Computed values

A sheet of CrNbSe4 (-1.2% biaxial strain in its plane) was studied in PBEsol, where its work function φ equals 5.0 eV.
Within r2SCAN+rVV10+SOC, a two-dimensional structure of SnZrSe₃Te (+1.5% in-plane biaxial strain) (remark: doubtful) is found to have a work function φ of 5.6 eV.
Within PBE, a two-dimensional structure of TiWSe₄ is found to have a work function φ of 5.5 eV.
Within PBE, a two-dimensional structure of HfMnPTe₂ is found to have a work function φ of 4.8 eV.
Within PBE, a two-dimensional structure of WCrSn₂Te₆ (at the lattice parameters of Ge₂CrWTe₆) is found to have a work function φ of 4.4 eV.
Within PBEsol, a two-dimensional structure of TiHf₂Se₆ (uniaxial strain of +2% parallel to the shortest primitive vector, no Poisson relaxation) is found to have a work function φ of 5.3 eV.
Within PBE, a two-dimensional structure of copper dichloride (CuCl₂) (in-plane uniaxial ε = -1.5%, ⊥ shortest lattice translation) is found to have a work function φ of 6.5 eV.
A two-dimensional structure of NaC₁₂ was studied in rev-vdW-DF2, where its work function φ equals 3.8 eV.
Within PBEsol, a two-dimensional structure of ordered ReSe₁.₅Te₀.₅ (remark: doubtful) is found to have a work function φ of 4.3 eV.
A two-dimensional structure of ordered MoS₀.₂₅Se₀.₂₅Te₁.₅ was studied in PBE+D3(BJ) (remark: doubtful), where its work function φ equals 4.7 eV.
A two-dimensional structure of tantalum disulphide (TaS₂) was studied in PBEsol, where its work function φ equals 5.1 eV.
Within r2SCAN+rVV10, a two-dimensional structure of Mn₂AsPSe₆ (at the lattice parameters of Mn₂AsPS₆) (remark: doubtful: a control may not isolate what it is meant to, or may not be quite as described) is found to have a work function φ of 4.8 eV.
A two-dimensional structure of carbon (C) was studied in PBE (remark: doubtful), where its work function φ equals 4.5 eV.
A sheet of GeSc2SeTe3 was studied in PBEsol (remark: doubtful), where its work function φ equals 4.8 eV.
A two-dimensional structure of GaAuSSe was studied in PBEsol+D3(BJ) (remark: doubtful), where its work function φ equals 5.1 eV.
A sheet of ZnSiSe3 was studied in r2SCAN (remark: doubtful), where its work function φ equals 5.3 eV.